With r2SCAN meta-GGA, we obtain for Zr2Fr5Br2F11 (C2/m) a formation enthalpy of -3.33 eV/atom.
Calculations on Th2AlSn (Fm-3m) with r2SCAN meta-GGA yield a total magnetic moment per atom of 0.33 Bohr magnetons per atom.
With r²SCAN+U, we obtain for MgAlVO4 (P41) a maximum on-site magnetic moment of 1.53 Bohr magnetons, a saturation magnetization of 0.00 T and an energy gain of the FM state over the most stable alternative spin configuration of -1 meV per magnetic atom.
Calculations on PbPd2Mg (Fm-3m) with r2SCAN meta-GGA yield a formation enthalpy of -0.47 eV/atom.
With r²SCAN+U, we obtain for RuCoLa2O6 (R-3) a calculated density of 7.16 g/cm^3 and an energy above the convex hull of competing phases of 11 meV/atom.
Calculations on β-TaON with GGA-PBE yield a total magnetic moment per atom of 0.00 Bohr magnetons per atom.
With r²SCAN+rVV10, we obtain for Nb2NS2 (P63/mmc) a mean atomic volume of 15.6 Å3/atom.
Calculations on SrCaSn (Pnma) with GGA-PBE yield a calculated density of 3.86 g/cm^3, an energy above the convex hull of competing phases of -42 meV/atom and a cohesive energy of 2.91 eV/atom.
Calculations on Ba2FeO3 (P1) with r²SCAN+U yield a mean atomic volume of 18.4 Å3/atom.
With r2SCAN meta-GGA, we obtain for Hf2ScB6 (P63/mmc) a mean atomic volume of 9.9 Å3/atom.
Calculations on La4N3F3 (Pmma) with HSE06 hybrid DFT yield a calculated VBM–CBM gap of 1.02 eV.
With r2SCAN meta-GGA, we obtain for Co3LuB2 (P6/mmm) (spin-paired calculation) a shear elastic modulus of 141 GPa and a Young's modulus of 352 GPa.
With r²SCANh, we obtain for TiRb2TeO6 (R3) a calculated VBM–CBM gap of 3.70 eV.
Calculations on Lu(OH)2Cl (P21/m) with GGA-PBE yield a calculated density of 5.66 g/cm^3, an energy above the convex hull of competing phases of 2 meV/atom and a cohesive energy of 4.78 eV/atom.
With GGA-PBE, we obtain for Cd2Pt2Ba (I4/mmm) a calculated density of 10.22 g/cm^3, an energy above the convex hull of competing phases of -3 meV/atom, a cohesive energy of 3.46 eV/atom and a density of states at the Fermi level of 0.42 per eV per atom.
With r²SCAN+U, we obtain for WFeCl5 (C2/m) a total magnetic moment per atom of 0.00 Bohr magnetons per atom.